DFT results

Crystal, Case, Functional, Remark, "Bulk-to-free-surface segregation energy of a substitutional solute, bulk RuAl to RuAl fracture surface (negative ⇒ segregation favoured) [eV]"
Co replacing Al at the coincidence heterointerface of RuAl(110) and the Si-terminated (111) face of 3C-SiC, "1.64 nm² of interface per solute atom, surface cell ratio 13:20, relative rotation 16.1°, residual SiC strain 0.8% / -1.3%", DFT (r2SCAN), "not checked against measurements; an idealized interface, with no sites tried inside the SiC", -0.02